Computed values

GW (G0W0@PBE) run on zinc blende ZnS in F-43m, cubic finished: calculated lowest direct band-gap energy E_dir = 3.287 eV [lab value: band gap = 3.6 eV (sphalerite)]
DFT-PBEsol run on wurtzite aluminum nitride, under uniaxial strain of -1% in the [0001] direction finished: calculated lowest direct band-gap energy E_dir = 4.058 eV [lab value: unstrained AlN (hexagonal, P63mc): band gap = 5.9 eV (293 K)]
PBE0 run on lead titanate in Amm2, orthorhombic, (001)-plane biaxial strain: -2% finished: calculated lowest direct band-gap energy E_dir = 4.518 eV
DFT (r2SCAN) run on PbZnSnSe4 in I-4, tetragonal, +2% strain along the [001] axis, no transverse cell relaxation finished: calculated lowest direct band-gap energy E_dir = 1.414 eV
DFT-PBEsol run on PZT 50/50 in I4mm, tetragonal finished: calculated lowest direct band-gap energy E_dir = 2.561 eV
GW (G0W0@PBE) run on alpha-cesium chloride finished: calculated lowest direct band-gap energy E_dir = 7.881 eV [lab value: band gap = 8.3 eV]
DFT-PBEsol run on rutile MgF2 in P42/mnm, +3% biaxial strain in the (001) plane finished: calculated lowest direct band-gap energy E_dir = 6.487 eV [lab value: unstrained MgF2 (P42/mnm): band gap = 12.0 eV]
PBE0 run on cubic SrTiO3 in Pm-3m finished: calculated lowest direct band-gap energy E_dir = 4.362 eV [lab value: smallest direct gap = 3.75 eV (cubic perovskite)]
DFT-PBEsol run on GaBP2 in R3m, rhombohedral finished: calculated lowest direct band-gap energy E_dir = 1.211 eV
GW (G0W0@LDA) run on GeSi3 in P3m1, trigonal finished: calculated lowest direct band-gap energy E_dir = 1.138 eV
GFN1-xTB (tight binding) run on 21R-silicon carbide in R3m, rhombohedral, strained +6.75% in shear between [0001] and [1-100] finished: calculated lowest direct band-gap energy E_dir = 2.795 eV [lab value: unstrained SiC (cubic, F-43m): smallest direct gap = 6.0 eV (300 K)]
hybrid DFT (HSE06) run on CuAlF4 in Cmmm, at 2 GPa finished: calculated lowest direct band-gap energy E_dir = 2.958 eV
GW (G0W0@PBE) run on rutile (titanium dioxide), under uniaxial strain of +1.2% in the [001] direction finished: calculated lowest direct band-gap energy E_dir = 3.002 eV [lab value: unstrained TiO2 (rutile, P42/mnm): smallest direct gap = 3.2 eV]
hybrid DFT (HSE06) run on Hf2ZrSSe5 in P3m1 finished: calculated lowest direct band-gap energy E_dir = 1.669 eV
PBE+D3(BJ) run on NaLiH2 in P4/mmm, tetragonal, ε_biax = +2% in the (001) plane, all other strains zero finished: calculated lowest direct band-gap energy E_dir = 3.954 eV
DFT (r2SCAN) run on Ba2H3NSe6 in P-62m, hexagonal finished: calculated lowest direct band-gap energy E_dir = 0.698 eV